Simulation summary

1. wurtzite gallium mononitride (space group No. 186), Mn on the Ga site complexed with Sc on the Ga site, charge 0, spin 2, about Cs symmetry, nucleus: Ga with 4 N at 1.94 to 1.95 Å, 3.28 Å from the atom with the most spin, mean of 2 alike: r²SCAN on HSE06 geometries (remark: the isotropic part lacks core polarization; in a test radical the isotropic part was over 25% off the all-electron value) isotropic hyperfine parameter a(⁶⁹Ga) 14.5 MHz, axial hyperfine coupling constant b of ⁶⁹Ga (with A∥ = a + 2b) 0.73 MHz